DFT results

According to ωB97X-D3(BJ), the gas-phase oxidative-addition pathway from Ni(CO)₃ + H₂S to NiH(SH)(CO)₃ has a Hirshfeld charge of Ni in the first reactant of -0.04 e, a S–H bond length (reacting bond, second reactant) of 1.34 Å, a Mayer bond order of the reacting S-H bond in the second reactant of 0.99 and a Hirshfeld partial charge on the S atom of the second reactant of -0.13 e.